Simulation summary

Calculations on a random atom in a-InGaZnO (In:Ga:Zn = 1:4:1) (non-defective) with HSE06 ΔSCF on r²SCAN geometries (remark: not checked against measurements; a learned potential made the glass) yield a core-level In 3d binding-energy shift (relative to its element's mean in the defect-free film, highest of 16 sites) of 0.67 eV, a scatter (1σ) of the core-level In 3d binding-energy shift (over 16 sites) of 0.34 eV, a core-level In 3d binding-energy shift (relative to its element's mean in the defect-free film, mean over the 6 sites where it's bonded to 5 O) of -0.01 eV, a core-level In 3d binding-energy shift (relative to its element's mean in the defect-free film, mean over the 8 sites where it's bonded to 6 O) of -0.10 eV, a core-level O 1s binding-energy shift (relative to its element's mean in the defect-free film, mean over 64 sites) of -0.05 eV and a core-level O 1s binding-energy shift (relative to its element's mean in the defect-free film, lowest of 64 sites) of -1.01 eV.
Calculations on Zr/Ru(0001) (single adatom, B step, triangular microfacet) with transition-state theory on PBEsol (remark: the same calculation in r2SCAN+rVV10 missed its lab check on barriers) yield a rate per path of descending the step by a hop (25 °C) of 6e-05 s⁻¹, a rate per path of descending the step by a hop (100 °C) of 0.13 s⁻¹, a rate per path of descending the step by a hop (250 °C) of 820 s⁻¹ and a rate per path of descending the step by a hop (400 °C) of 110000 s⁻¹.
Calculations on Zr on La's site next to interstitial H in hexagonal La2O3 (space group P-3m1) (charge +1, spin 1/2, about C1 symmetry, nucleus: La with 7 O at 2.33 to 2.94 Å and 1 H at 2.71 Å, 2.71 Å from the atom with the most spin) with HSE06 hybrid DFT (remark: hardly checked against measurements for such a metal; this charge is never the stable one; the isotropic part lacks core polarization) yield an isotropic ¹³⁹La hyperfine coupling a of 43.6 MHz and an axial ¹³⁹La hyperfine coupling b (A∥ = a + 2b) of 6.96 MHz.
With r²SCAN with half a core hole, we obtain for a hydroxyl's O at interstitial H (charge +1) in amorphous InGaZnO4 of low density (4.75 g/cm³) (remark: such values missed their lab check; a learned potential made the glass; some sites aren't minima in HSE06; some sites include a lasting rearrangement of the glass) a centroid of the O K-edge absorption (over 528 to 548 eV, with 1 eV broadening, calibrated to ZnO's measured peak, mean over 33 sites) of 540.00 eV, a centroid of the O K-edge absorption (over 528 to 548 eV, with 1 eV broadening, calibrated to ZnO's measured peak, lowest of 33 sites) of 539.36 eV, a centroid of the O K-edge absorption (over 528 to 548 eV, with 1 eV broadening, calibrated to ZnO's measured peak, highest of 33 sites) of 540.66 eV, a scatter (1σ) of the centroid of the O K-edge absorption (over 33 sites) of 0.31 eV, a centroid of the O K-edge absorption (over 528 to 548 eV, with 1 eV broadening, calibrated to ZnO's measured peak, mean over the 4 sites where it's bonded to 1 Ga and 1 Zn) of 540.16 eV and a centroid of the O K-edge absorption (over 528 to 548 eV, with 1 eV broadening, calibrated to ZnO's measured peak, mean over the 4 sites where it's bonded to 2 In) of 539.77 eV.
With ωB97X-D3(BJ), we obtain for gaseous V(NtBu)Cl3⁻ (doublet, anion of: (tert-butylimido)trichlorovanadium) a zero-point energy of 3.551 eV.
Calculations on the reaction Ga(CH3)3(g) → Ga(CH3)2* + CH3* (dissociative adsorption; Ga(CH3)2 goes to the As atom and CH3 to the Ga atom) at two bonded surface atoms (bare Ga and bare As) on clean GaAs(110), strained by +3.0% in its plane (1.44 nm² cell) with RPBE//r²SCAN+rVV10 (remark: not checked against measurements) yield an adsorption energy before reaction (negative if bound) of 0.16 eV and a reaction energy (from the separated reactants to the product) of -0.21 eV.
Calculations on a nearest-neighbor Mn_Ga–F_N pair in hexagonal gallium nitride (Cs geometry, charge q = +2) with PBEsol at r²SCAN's lattice yield a mean distance from F to 3 Ga neighbours (for the defect's F) of 2.165 Å.
With PBEsol on HSE06 geometries, we obtain for a nearest-neighbor Sn_Hf–N_O pair in monoclinic hafnium oxide (space group P21/c) (charge +2, spin 1/2, on the O site with 3 Hf at a mean 2.08 Å, about C1 symmetry, nucleus: Hf with 6 O at 2.05 to 2.23 Å and 1 N at 2.24 Å, 2.24 Å from the atom with the most spin) a net spin on the atom (in its Voronoi cell) of -0.003 electrons.
With HSE06-D3(BJ)//r²SCAN+rVV10, we obtain for the etch step HCl(g) → Cl (on 1 Ti) + H (on 1 O), with the surface's Ti-F formed (HCl splitting its H-Cl bond, starting over Ti and O) on fluorinated anatase TiO2(001) (F_term = 4.7 nm⁻²) (1.28 nm² surface cell) (remark: not checked against measurements; other bonds change too) an energy of the same dissociation (from the separated reactants to its lowest product found, which may be bonded otherwise than in the equation) of -0.67 eV.
Calculations on ZrO2:Zn (Pca2₁, 3.12% cation-site substitution, 1.56% of O sites vacant for charge balance) ((111)-oriented film at 0% epitaxial strain, biaxial, one Zr31ZnO63 special quasirandom structure, uniform switching through the Pbcm phase, oxygen ions passing through the cation planes) with r²SCAN+rVV10 yield a volume per cation site (at the transition state) of 33.38 Å³ and a calculated band gap (at the transition state) of 3.68 eV.
With r²SCAN-D4//ωB97X-D3(BJ), we obtain for the post-reaction complex of the ligand exchange WH3F3 + SiH4 → WH4F2 + SiH3F in the gas phase (singlet state) (remark: not checked against measurements) an enthalpy at 298 K relative to the separated reactants of 2.4 kJ/mol.
Calculations on an unsupported 8-cation-layer (101) slab cleaved from ferroelectric o-Hf0.5Zr0.5O2 (Pca21) (polar c axis, alternating Hf/Zr planes, 1 × (O → 2 Cl) per 37 Å² surface cell on each side) with r²SCAN+rVV10 (remark: not checked against measurements; it may have no barrier to the lower form; only metastable) yield a spacing between cation layers 1 and 2 (counted from the polarization's positive face) of 1.614 Å, a spacing between cation layers 2 and 3 (counted from the polarization's positive face) of 1.886 Å, a spacing between cation layers 3 and 4 (counted from the polarization's positive face) of 1.871 Å, a spacing between cation layers 4 and 5 (counted from the polarization's positive face) of 1.839 Å, a spacing between cation layers 5 and 6 (counted from the polarization's positive face) of 1.805 Å and a spacing between cation layers 6 and 7 (counted from the polarization's positive face) of 1.927 Å.
Calculations on the reaction Hf(N(CH3)2)3(Cp)* → Hf(CH3NCH2)(N(CH3)2)2(Cp)* + H* on Hf/N-terminated HfN(100) with optB88-vdW//rev-vdW-DF2 (remark: the same calculation in rev-vdW-DF2 missed its lab check) yield an activation barrier from the adsorbed reactant of 1.12 eV and an energy of the transition state relative to the gas-phase reactant of -1.53 eV.
With PBEsol on r²SCAN geometries, we obtain for Pd_Ru in Ru2Al3 intermetallic (space group I4/mmm) (remark: not checked against measurements) a solution energy (against bulk Pd and bulk Ru) of -0.50 eV.
With r2SCAN meta-GGA, we obtain for an O atom (bonded to 2 In and 1 Ga; to 4 In without the defect; 3.55 Å from the defect) at interstitial H (charge -1; as a hydroxyl; nearest metals In at 2.4 Å, In at 2.5 Å, In at 2.5 Å, In at 2.6 Å and Ga at 3.0 Å) in amorphous oxide of In and Ga in the atomic ratio 2:1 (remark: not checked against measurements; a learned potential made the glass; metals trap two of the electrons, and in HSE06 such forms are almost never as stable as charge +1; includes a lasting rearrangement of the glass; without the cell's charged background, about 0.2 eV higher per unit of positive charge; with the core hole its sign may differ) an initial-state O 1s binding-energy shift (relative to its element's mean in the defect-free film) of -0.61 eV and an initial-state O 1s binding-energy shift (relative to the same atom without the defect) of -0.59 eV.
Calculations on CHCNH2 adsorbed on CoSi2(110) exposing both Co and Si atoms with RPBE//rev-vdW-DF2 (remark: the same calculation in rev-vdW-DF2 missed its lab check on binding energies) yield a harmonic free energy of adsorption at 10 Pa (200 °C) of -0.68 eV, a harmonic free energy of adsorption at 10 Pa (300 °C) of -0.39 eV and a harmonic free energy of adsorption at 10 Pa (400 °C) of -0.11 eV.
Calculations on an O atom (bonded to 2 Si of the surface) of reacted N2O (split into N2 (with no bond to the surface) and O (on Si)) on (2×1)-reconstructed Si0.5Ge0.5(100) with each dimer atom capped by a single Cl (θ = 0.82 nm⁻²) with PBEsol ΔSCF on r²SCAN+rVV10 geometries (remark: one random arrangement of the alloy; other products may be lower) yield a core-level O 1s binding energy (from the vacuum level of the adsorbate-free surface, calibrated to one measured line) of 537.12 eV.
Calculations on the ligand transfer F* + Hhfac → hfac* + HF, which hands hfac to a top Zr atom (originally bonded to 6 F) on β-ZrF4(100) surface (1.54 nm² surface cell) with HSE06-D3(BJ)//r²SCAN+rVV10 (remark: r2SCAN+rVV10 missed its lab check on barriers; a more strongly bound state lies off this path) yield an overall barrier (largest rise from any state to a later one, desorption included) of 0.63 eV.
With G0W0@ωB97X-D3(BJ)//ωB97X-D3(BJ), we obtain for gaseous Zr(OiPr)3 (name: triisopropoxozirconium) (remark: not checked against measurements) a binding energy of occupied level 13 (counted from the highest, with levels of like energy grouped) of 22.4 eV, a binding energy of occupied level 14 (counted from the highest, with levels of like energy grouped) of 24.1 eV, a binding energy of occupied level 15 (counted from the highest, with levels of like energy grouped) of 29.6 eV, a binding energy of occupied level 16 (counted from the highest, with levels of like energy grouped) of 35.4 eV and a binding energy of occupied level 17 (counted from the highest, with levels of like energy grouped) of 36.5 eV.
Calculations on the ligand transfer F* + SnCl4 → Cl* + SnFCl3, which hands Cl to a top Hf atom (originally bonded to 6 F) on HfF4 in the amorphous phase (1.39 nm² surface cell) with transition-state theory on RPBE//r²SCAN+rVV10 (remark: r2SCAN+rVV10 missed its lab check on barriers; a higher saddle may lie on the way; a lower path may exist; one site of one small amorphous model; the products lie above the transition state) yield a log10 of the rate of crossing the barrier in s⁻¹ (from the gas at 1 Torr, per free site, 150 °C) of -10.0, a log10 of the rate of crossing the barrier in s⁻¹ (from the gas at 1 Torr, per free site, 250 °C) of -8.1 and a log10 of the rate of crossing the barrier in s⁻¹ (from the gas at 1 Torr, per free site, 350 °C) of -6.8.
With HSE06 on r²SCAN geometries, we obtain for an In atom (bonded to 5 O; 3.75 Å from the defect) at an O vacancy (charge +2; the missing O was bonded to 3 Ga; nearest metals Ga at 2.1 Å, Ga at 2.5 Å, Ga at 2.8 Å, Ga at 3.1 Å and Ga at 3.2 Å) in amorphous In-Ga oxide (In:Ga = 1:5) (remark: such values missed their lab check, which had only other elements; a learned potential made the glass) a quadrupole coupling C_Q of ¹¹⁵In of -282 MHz.
With HSE06 hybrid DFT, we obtain for substitutional phosphorus on the silicon site in the vicinity of the polar-face 4H-SiC/SiO2 interface (depth 0.8 Å in the 4H-SiC, SiO2 on Si-face (0001), interface 1) (remark: one site in one model; this method missed its lab check) a transition level above valence band of 4H-SiC (+1/-1) of 2.81 eV.
With r²SCAN+rVV10, we obtain for antipolar orthorhombic (Pbca) ZrO2 doped with 12.5 cat.% Eu, charge-compensated by oxygen vacancies on 3.12% of the O sites (zero external stress, random alloy modelled by one Zr28Eu4O62 SQS) a volume per cation site of 34.59 Å³.
With harmonic transition-state theory on rev-vdW-DF2, we obtain for the reaction Al(CH3)3* → Al(CH3)2* + CH3* on Al-terminated γ-TiAl(110) precovered with 8.8 Cl per nm² (surface cell area 1.37 nm²) (remark: this method missed its lab check on clean surfaces' barriers; the surface itself rearranges; the layer rearranges into a lower form than its reference; the layer has a lower arrangement that the search missed; counts from the reactant's rearranged layer; the search may have missed a lower arrangement of the layer; may include a further rebuilding of the surface; the layer is metastable) a log10 of the backward rate constant in s⁻¹ (300 °C, per site at unit coverages) of 3.1.